1. double perovskite Rb2NaInF6, neutral Li in an interstitial position, calculated in a cell of 30 atoms: r²SCAN maximum host-atom displacement Δr_max 0.900 Å
2. Ca3Ga4Al2 in C2/m, No. 12, neutral O in an interstitial position, calculated in a cell of 27 atoms: r²SCAN maximum host-atom displacement Δr_max 0.725 Å
3. Ga2NAs in Pmc2_1, No. 26, neutral Ga-site vacancy (site 1 of 2), calculated in a cell of 32 atoms: r²SCAN maximum host-atom displacement Δr_max 0.478 Å
4. ordered Hf1.5Zr1.5NbN4 in C2/m, No. 12, neutral C in an interstitial position, calculated in a cell of 48 atoms: r²SCAN maximum host-atom displacement Δr_max 0.336 Å
5. MgScZr in P4/nmm, No. 129, neutral O in an interstitial position, calculated in a cell of 24 atoms: r²SCAN maximum host-atom displacement Δr_max 0.043 Å
6. ordered Ta1.75Nb0.25C in P3m1, No. 156, neutral Nb interstitial, calculated in a cell of 48 atoms: r²SCAN maximum host-atom displacement Δr_max 0.252 Å
7. ordered NaAlS0.5Se1.5 in C2, No. 5, neutral Se-site vacancy (site 2 of 2), calculated in a cell of 48 atoms: GGA-PBEsol maximum host-atom displacement Δr_max 0.848 Å
8. CaTi2IrO8 in Cmmm, neutral O interstitial, 24-atom cell: r²SCAN maximum host-atom displacement Δr_max 0.512 Å
9. Ti6GaSn2 in P31m, No. 157, neutral H in an interstitial position, calculated in a cell of 27 atoms: GGA-PBEsol maximum host-atom displacement Δr_max 0.078 Å
10. zinc-blende BePo in F-43m, neutral Po interstitial, 32-atom cell: r²SCAN maximum host-atom displacement Δr_max 0.513 Å
11. La6GeAs3S2 in P-1, No. 2, neutral S interstitial, calculated in a cell of 36 atoms: r²SCAN maximum host-atom displacement Δr_max 0.252 Å
12. Lu2ScAlO6 in R3, neutral O interstitial, 40-atom cell: r²SCAN maximum host-atom displacement Δr_max 0.203 Å
13. Mg4Au2In in R-3m, neutral Mg interstitial, 28-atom cell: r²SCAN maximum host-atom displacement Δr_max 1.815 Å
14. ordered In0.25Ga0.25Al0.5P in Amm2, No. 38, neutral In interstitial, calculated in a cell of 32 atoms: r²SCAN maximum host-atom displacement Δr_max 2.300 Å
15. Ti6Sn2O in Fm-3m, No. 225, neutral Ti interstitial, calculated in a cell of 36 atoms: r²SCAN maximum host-atom displacement Δr_max 0.680 Å
16. Hf2InN in R3m, No. 160, neutral N interstitial, calculated in a cell of 28 atoms: r²SCAN maximum host-atom displacement Δr_max 0.124 Å